Calculated properties

r2SCAN meta-GGA predicts that a (110)-oriented surface of Ba$_2$CaRuO$_6$ [Fm$\bar{3}$m] (8.8 Å film) (remark: not the ground state) has an E$_{vac}$ − E$_F$ of 4.4 eV.

r2SCAN+D3(BJ) gives a two-dimensional (2D) nanosheet of Ga$_2$Se$_3$ (digallium triselenide) [C2/m] (2 layers) an average nearest-neighbor distance of 2.399 Å, a z$_{max}$ − z$_{min}$ of the atomic positions of 10.98 Å and a mean interlayer d-spacing of 6.718 Å.

rev-vdW-DF2 gives a (010)-oriented surface of Mg$_2$PdAu$_6$ [C2/m] (3.9 Å film) an average DOS within approximately ±0.2 eV of the Fermi level of 0.398 states/eV per atom.

HSE06 hybrid DFT gives NbCr7 [C2/m] an average volume per atom of 12 Å3/atom.

BEEF-vdW gives a (110)-oriented surface of full-Heusler TiMn$_2$Ge [Fm$\bar{3}$m] (8.2 Å film) (remark: doubtful) an average DOS within approximately ±0.2 eV of the Fermi level of 0.800 states/eV per atom, a spin polarization P close to the Fermi level of -50.63 % and a maximum local spin moment of 2.323 μ_B.

HSE06 hybrid DFT gives Ni3RuCo4Si3Ge [Pm] (remark: doubtful) a ΔH$_f$ of -0.4 eV/atom.

DFT-LDA predicts that a tin atom occupying a selenium lattice site in 1T-vanadium diselenide (1 in 18) has an average DOS within approximately ±0.4 eV of the Fermi level of 0.716 states/eV per atom, a spin polarization P close to the Fermi level of 7.51 %, a net spin magnetic moment per cell of 4.476 μ_B and a maximum local spin moment of 1.326 μ_B.

r2SCAN meta-GGA predicts that a boron atom occupying a carbon lattice site in V$_3$AlC$_2$ [P6$_3$/mmc] (1 in 16) has an average DOS within approximately ±0.4 eV of the Fermi level of 0.469 states/eV per atom.

r2SCAN+SOC gives a (110)-oriented surface of full-Heusler TiRu$_2$Ge (6.4 Å film) a calculated electronic band gap of 0.0 eV.

HSE06 hybrid DFT predicts that Sr$_3$Au$_4$Cu$_2$ [C2/m] has a calculated electronic band gap of 0.0 eV.

r2SCAN meta-GGA predicts that a (11$\bar{2}$0)-oriented surface of Co$_2$AuCu$_3$Sn$_6$ [P312] (3.5 Å film) has an E$_{vac}$ − E$_F$ of 4.6 eV.

r2SCAN meta-GGA gives a (11$\bar{2}$0)-oriented surface of W$_2$MoSiC$_4$ [P3m1] (6.2 Å film) (remark: doubtful: the cells may differ in a second way, such as a distortion that only some of them made, so their differences needn't come from the stated change) a surface energy σ of 1.5 J m⁻².